Calculated properties

Crystal & Symmetry & System & Theory & Remark & Calculated band gap [eV] & experiment \\
\hline
MgSnO$_{2}$ & I4mm, #107 & ε$_{biax}$ = -0.5% in the (100) plane & DFT-LDA & - & 1.87 & - \\
SiGeN$_{2}$O & P1, #1 & ε$_{biax}$ = -0.75% in the (001) plane & DFT (PBEsol) & - & 3.50 & - \\
NbOCl$_{2}$Br & C2/m, #12 & P = 4 GPa & HSE06+D3(BJ) & - & 3.04 & - \\
SrCa$_{3}$TeS$_{3}$ & Amm2, #38 & - & DD-RSH-CAM & - & 3.19 & - \\
Ni$_{3}$SnN & Pm$\bar{3}$m, #221 & ε$_{biax}$ = +1.5% in the (111) plane & optB88-vdW & - & 0.00 & - \\
AlB$_{2}$N$_{3}$ & P6$_{3}$mc, #186 & ε$_{biax}$ = -1% in the (0001) plane & DFT (PBEsol) & - & 3.43 & - \\
Mg$_{3}$Pt$_{2}$In & P4/mmm, #123 & - & HSE06 hybrid DFT & - & 0.00 & - \\
ZrMn$_{2}$O$_{6}$ & P$\bar{3}$1m, #162 & - & HSE06 hybrid DFT & not the ground state & 3.54 & - \\
Be$_{2}$Hg$_{2}$ZnS$_{5}$ & I$\bar{4}$m2, #119 & - & HSE06 hybrid DFT & - & 2.08 & - \\
CdHgS$_{2}$ & Pmc2$_{1}$, #26 & - & HSE06 hybrid DFT & - & 1.28 & - \\
ZrS$_{2}$ (zirconium disulfide) & R$\bar{3}$m, #166 & P = 1 GPa & HSE06+D3(BJ) & - & 1.06 & ZrS2 (C6, P-3m1) at ambient pressure: band gap = 1.68 eV (indirect) \\
trigonal cesium bismuth bromide & - & (0001) in-plane biaxial strain of +3%, no out-of-plane cell relaxation & DD-r2SCANH & - & 4.51 & Cs3Bi2Br9 (P-3m1): band gap = 2.54 eV (undoped) \\
Ti$_{2}$AgCu & P4mm, #99 & - & HSE06 hybrid DFT & - & 0.00 & - \\
CuGePS & R3m & on the lattice of CuGePSe & r2SCAN meta-GGA & - & 0.00 & - \\
InGaBP$_{3}$ & P6$_{3}$mc, #186 & ε$_{biax}$ = -3% in the (0001) plane & HSE06 hybrid DFT & - & 0.50 & - \\
stannite-type Cu$_{2}$HgGeS$_{4}$ & - & - & HSE06 hybrid DFT & - & 1.19 & Cu2HgGeS4 (high-temperature orthorhombic, Pmn21): band gap = 1.6 eV \\
CdS (cadmium sulfide) & P6$_{3}$mc, #186 & P = 3 GPa & HSE06 hybrid DFT & - & 2.32 & CdS (phase not stated) at ambient pressure: band gap = 2.4 eV (bulk crystal) \\
Ag$_{3}$AsS$_{2}$Te$_{2}$ & C2, #5 & - & HISS & - & 1.38 & - \\
CsRbK$_{2}$ZnSb$_{2}$ & R3m, #160 & - & r2SCAN meta-GGA & - & 1.14 & - \\
RuCuAl$_{4}$ & R$\bar{3}$m, #166 & - & MS0 & - & 0.00 & - \\
AlZrZn$_{2}$ & Amm2, #38 & - & HSEsol & - & 0.00 & - \\
AuCuHgGeS$_{4}$ & I$\bar{4}$, #82 & - & r2SCAN meta-GGA & - & 0.00 & - \\
Zr$_{6}$NiGa$_{2}$ & P$\bar{6}$2m, #189 & P = 6 GPa & HSE06 hybrid DFT & - & 0.00 & - \\
W$_{6}$GeSi$_{2}$ & P$\bar{6}$2m, #189 & keeping the Ti$_{6}$GeSi$_{2}$ lattice & HSEsol & - & 0.00 & - \\
Sn2Zn3SeTe4 & R-3m & - & HSE06 hybrid DFT & - & 0.00 & - \\
Ga$_{5}$P$_{2}$AsSb$_{2}$ & R3m, #160 & - & HSE06 hybrid DFT & - & 0.33 & - \\
LuAlSi2O7 & C2 & - & HSE06 hybrid DFT & - & 6.72 & - \\
K2HfCl2I4 & C2/m & +1.2% uniaxial strain along [001] & RS-DDH & - & 4.06 & - \\
Nb2MoRu4Ag & P4/mmm & - & DFT-LDA & - & 0.00 & - \\
MgInAl & Imma, #74 & - & HISS & - & 0.00 & - \\
GaB$_{2}$N$_{3}$ & P3m1, #156 & - & HSE12 & - & 4.38 & - \\
RbKZnO$_{2}$ & I4mm, #107 & - & revTPSS & - & 2.19 & - \\